r2SCAN molecular dynamics run on initially bare Ge(100), with buckled dimers (p(2×2)), then modified (added O: 0.8 per nm²), recoil ejection of GeO from the surface, kick along the outward normal to the group GeO as a whole with ligands that it shared with its neighbours, which has 2 Ge-Ge and 1 O-Ge bonds to the surface and whose Ge lies 0.07 Å below the highest atom, 1.28 nm² cell at 0 K, one trajectory after a recoil of 5.461 eV finished: rise of the GeO (at 15.89 fs) = 0.520 Å, rise of the GeO (at 36.34 fs) = 1.05 Å, rise of the GeO (at 63.34 fs) = 1.55 Å, rise of the GeO (at 90.34 fs) = 2.03 Å, rise of the GeO (at 117.34 fs) = 2.51 Å, rise of the GeO (at 156.34 fs) = 3.03 Å